a-InGaZnO4 (cooling rate 270 K/ps), O atom (neighbours Ga at 1.86 Å (which has 4 O), Ga at 1.99 Å (5 O), Zn at 2.04 Å (4 O), Zn at 2.47 Å (4 O); 2.45 Å from the defect) at an O vacancy holding one H (charge +1; as H on metal; the missing O was bonded to 1 Ga and 3 Zn; nearest metals Ga at 1.8 Å, Zn at 2.1 Å, Zn at 2.3 Å, Zn at 2.8 Å and Zn at 2.9 Å) | LAK ΔSCF on r2SCAN geometries (remark: not checked against measurements; a learned potential made the glass; without the cell's charged background, about 0.2 eV higher per unit of positive charge) | ΔE_B(O 1s) with respect to the pristine-film O average: 0.38 eV